Simulation summary

crystal  case  functional  remark  distortion energy of the surface on adsorption [eV]  ΔE<sub>def</sub> of the adsorbate [eV]  interaction energy between the distorted adsorbate and distorted surface [eV]  nonlocal dispersion component of E<sub>ads</sub> [eV]
NEt3 adsorbed on bare β-Mo2N(001)  coverage 0.69 × 10¹⁴ cm⁻², molecular state  r2SCAN+rVV10  the surface is metastable, as it has a lower form  0.14  0.38  -2.05  -0.72